Q: What does PBEsol give for trigonal Ga$_2$Ni$_2$LaMg [P-3m1, no. 164]?
A: The phonon-limited resistivity at 300 K is 30.7 μΩ cm.

Q: What does PBEsol give for tetragonal Cu$_5$RhPt$_2$ [I4/mmm, no. 139]?
A: The phonon-limited resistivity at 300 K is 10.5 μΩ cm.

Task: estimate the r2SCAN result for orthorhombic W$_3$Ta$_2$Nb [Amm2, no. 38].
Answer: phonon-limited resistivity at 300 K 8.6 μΩ cm

Task: estimate the r2SCAN result for cubic PdCa$_3$Ba [Pm-3m, no. 221].
Answer: phonon-limited resistivity at 300 K 44.4 μΩ cm

Task: estimate the PBEsol result for WC-type niobium(III) nitride (remark: doubtful).
Answer: phonon-limited resistivity at 300 K 30.6 μΩ cm
In experiments on NbN (phase not stated), the resistivity is 78 μΩ cm.

Q: What does PBEsol give for La3MgN [P4/mmm] (on the lattice of La3ZnN)?
A: The phonon-limited resistivity at 300 K is 31.0 μΩ cm.

Q: What does r2SCAN give for hexagonal NbSiC$_2$ [P6$_3$mc, no. 186]?
A: The phonon-limited resistivity at 300 K is 49.9 μΩ cm.

Q: What does PBEsol give for monoclinic Sn$_2$Ag [C2/m, no. 12]?
A: The phonon-limited resistivity at 300 K is 18.6 μΩ cm.

Task: estimate the r2SCAN result for PtIrNi2Al4 [Pmm2].
Answer: phonon-limited resistivity at 300 K 11.5 μΩ cm

Q: What does PBEsol give for orthorhombic W$_3$Ta$_2$C$_5$ [Amm2, no. 38]?
A: The phonon-limited resistivity at 300 K is 27.3 μΩ cm.

Q: What does PBEsol give for cubic La$_3$CSn [Pm-3m, no. 221]?
A: The phonon-limited resistivity at 300 K is 119.4 μΩ cm.

Task: estimate the PBEsol result for Si3C [Pmn21] (-1.5% biaxial strain in the (100) plane, other dimensions held) (remark: doubtful).
Answer: phonon-limited resistivity at 300 K 95.2 μΩ cm

Q: What does r2SCAN give for hexagonal WMoC$_2$ [P6$_3$/mmc, no. 194]?
A: The phonon-limited resistivity at 300 K is 40.9 μΩ cm.

Task: estimate the PBEsol result for rhombohedral Cu$_2$CaSi [R-3m, no. 166].
Answer: phonon-limited resistivity at 300 K 14.8 μΩ cm

Task: estimate the PBEsol result for hexagonal NiRu$_5$ [P-6m2, no. 187] (keeping the Ru$_5$Pt lattice).
Answer: phonon-limited resistivity at 300 K 12.8 μΩ cm

Task: estimate the PBEsol result for Y2LaInO [P4/mmm] (on the lattice of Y2ScInO).
Answer: phonon-limited resistivity at 300 K 22.0 μΩ cm

Task: estimate the PBEsol result for orthorhombic Al$_2$GaRuSc$_3$Ge$_2$ [Amm2, no. 38] (remark: doubtful).
Answer: phonon-limited resistivity at 300 K 46.1 μΩ cm

Q: What does PBEsol give for rhombohedral NbTaC$_2$ [R3m, no. 160] (remark: doubtful)?
A: The phonon-limited resistivity at 300 K is 34.6 μΩ cm.

Q: What does r2SCAN give for cubic TiW$_3$ [Fm-3m, no. 225]?
A: The phonon-limited resistivity at 300 K is 7.6 μΩ cm.

Q: What does r2SCAN give for TiMoRu3Ni3 [P4mm]?
A: The phonon-limited resistivity at 300 K is 24.3 μΩ cm.

Q: What does r2SCAN give for monoclinic MoTi$_2$GeSi$_5$ [C2, no. 5]?
A: The phonon-limited resistivity at 300 K is 18.0 μΩ cm.

Task: estimate the PBEsol result for tetragonal Al$_4$CuRh$_3$ [P4/mmm, no. 123].
Answer: phonon-limited resistivity at 300 K 6.2 μΩ cm

Task: estimate the PBEsol result for rhombohedral Ga$_2$NAs [R3m, no. 160] (external pressure of 3 GPa).
Answer: phonon-limited resistivity at 300 K 44.5 μΩ cm

Q: What does r2SCAN give for trigonal Al$_2$Nb$_3$Ti$_3$C$_4$ [P-3m1, no. 164]?
A: The phonon-limited resistivity at 300 K is 39.4 μΩ cm.